{"formula": "Cs₂ZrCl₄Br₂", "sg": "C2/m", "case": "(110) surface, 12.7 Å thick film", "xc": "TM", "electron affinity χ [eV]": 2.67}
{"formula": "TeSe₂", "sg": "C2", "case": "two-dimensional crystal, 5-layer", "xc": "SCAN+rVV10", "electron affinity χ [eV]": 4.16}
{"formula": "Ba₄SbTe₂Cl", "sg": "I4/mmm", "case": "(100) surface, 6.9 Å thick film", "xc": "HSE", "electron affinity χ [eV]": 2.09}
{"formula": "YAgS₂", "case": "(001) surface slab, roughly 12 angstroms thick, using the ordered phase's crystallographic axes, outermost sulfur atoms replaced by selenium", "xc": "HSE", "electron affinity χ [eV]": 3.45}